First-principles data

Q: What does r²SCAN give for HfRh (Pnma)?
A: The interband part of Im ε(ω) at a photon energy of 3 eV is 18 and the interband part of Im ε(ω) at a photon energy of 5 eV is 13.

Q: What does r²SCAN give for Ba2Cd3In (Cm)?
A: The interband part of Im ε(ω) at a photon energy of 3 eV is 11 and the interband part of Im ε(ω) at a photon energy of 5 eV is 3.4.

Q: What does r²SCAN give for Zn₁₃Al₁₆ (I4̄3m)?
A: The interband part of Im ε(ω) at a photon energy of 0.5 eV is 315, the interband part of Im ε(ω) at a photon energy of 0.75 eV is 187, the interband part of Im ε(ω) at a photon energy of 1 eV is 124, the interband part of Im ε(ω) at a photon energy of 1.25 eV is 80, the interband part of Im ε(ω) at a photon energy of 1.5 eV is 54 and the interband part of Im ε(ω) at a photon energy of 2 eV is 25.

Q: What does r²SCAN give for V₂W₄Mo₃ (P3̄m1)?
A: The interband part of Im ε(ω) at a photon energy of 3 eV is 23 and the interband part of Im ε(ω) at a photon energy of 5 eV is 21.

Task: estimate the r2SCAN+rVV10 result for La4BiTe3 (Cmmm).
Answer: interband part of Im ε(ω) at a photon energy of 0.5 eV 6.0, interband part of Im ε(ω) at a photon energy of 0.75 eV 2.0, interband part of Im ε(ω) at a photon energy of 1 eV 1.4, interband part of Im ε(ω) at a photon energy of 1.25 eV 1.8, interband part of Im ε(ω) at a photon energy of 1.5 eV 2.1 and interband part of Im ε(ω) at a photon energy of 2 eV 4.8

Q: What does r²SCAN give for HfB (Cmcm)?
A: The interband part of Im ε(ω) at a photon energy of 0.5 eV is 8.6, the interband part of Im ε(ω) at a photon energy of 0.75 eV is 8.0, the interband part of Im ε(ω) at a photon energy of 1 eV is 8.0, the interband part of Im ε(ω) at a photon energy of 1.25 eV is 9.0, the interband part of Im ε(ω) at a photon energy of 1.5 eV is 12 and the interband part of Im ε(ω) at a photon energy of 2 eV is 17.

Q: What does r²SCAN give for OsAl (Pm-3m)?
A: The interband part of Im ε(ω) at a photon energy of 3 eV is 5.4 and the interband part of Im ε(ω) at a photon energy of 5 eV is 11.

Task: estimate the r²SCAN result for Ta₂W (P3̄m1).
Answer: interband part of Im ε(ω) at a photon energy of 0.5 eV 53, interband part of Im ε(ω) at a photon energy of 0.75 eV 50, interband part of Im ε(ω) at a photon energy of 1 eV 28, interband part of Im ε(ω) at a photon energy of 1.25 eV 16, interband part of Im ε(ω) at a photon energy of 1.5 eV 14 and interband part of Im ε(ω) at a photon energy of 2 eV 18

Q: What does r²SCAN give for Ca2Pt3CuSn4 (P-4m2)?
A: The interband part of Im ε(ω) at a photon energy of 0.5 eV is 72, the interband part of Im ε(ω) at a photon energy of 0.75 eV is 41, the interband part of Im ε(ω) at a photon energy of 1 eV is 26, the interband part of Im ε(ω) at a photon energy of 1.25 eV is 20, the interband part of Im ε(ω) at a photon energy of 1.5 eV is 18 and the interband part of Im ε(ω) at a photon energy of 2 eV is 13.

Q: What does r²SCAN give for ScMgHfAg (P4mm)?
A: The interband part of Im ε(ω) at a photon energy of 0.5 eV is 43, the interband part of Im ε(ω) at a photon energy of 0.75 eV is 33, the interband part of Im ε(ω) at a photon energy of 1 eV is 40, the interband part of Im ε(ω) at a photon energy of 1.25 eV is 36, the interband part of Im ε(ω) at a photon energy of 1.5 eV is 34 and the interband part of Im ε(ω) at a photon energy of 2 eV is 19.

Q: What does r²SCAN give for ScHf₂Pt₂ (P4/mbm)?
A: The interband part of Im ε(ω) at a photon energy of 3 eV is 8.6 and the interband part of Im ε(ω) at a photon energy of 5 eV is 11.

Task: estimate the r2SCAN+rVV10 result for BiSbAs (Cm).
Answer: interband part of Im ε(ω) at a photon energy of 0.5 eV 70, interband part of Im ε(ω) at a photon energy of 0.75 eV 54, interband part of Im ε(ω) at a photon energy of 1 eV 52, interband part of Im ε(ω) at a photon energy of 1.25 eV 51, interband part of Im ε(ω) at a photon energy of 1.5 eV 49 and interband part of Im ε(ω) at a photon energy of 2 eV 40

Q: What does r²SCAN give for CaAsP2 (P-1)?
A: The interband part of Im ε(ω) at a photon energy of 3 eV is 11 and the interband part of Im ε(ω) at a photon energy of 5 eV is 12.

Q: What does r²SCAN give for ordered Sr₀.₅Ca₀.₅Ag₅ (Pmmm)?
A: The interband part of Im ε(ω) at a photon energy of 3 eV is 1.5 and the interband part of Im ε(ω) at a photon energy of 5 eV is 3.8.

Task: estimate the r2SCAN+rVV10 result for Ta₂RhTe₆ (C2/m).
Answer: interband part of Im ε(ω) at a photon energy of 3 eV 9.6 and interband part of Im ε(ω) at a photon energy of 5 eV 10

Q: What does r²SCAN give for Ta₄Al₅ (I4/mmm)?
A: The interband part of Im ε(ω) at a photon energy of 0.5 eV is 67, the interband part of Im ε(ω) at a photon energy of 0.75 eV is 52, the interband part of Im ε(ω) at a photon energy of 1 eV is 43, the interband part of Im ε(ω) at a photon energy of 1.25 eV is 29, the interband part of Im ε(ω) at a photon energy of 1.5 eV is 25 and the interband part of Im ε(ω) at a photon energy of 2 eV is 17.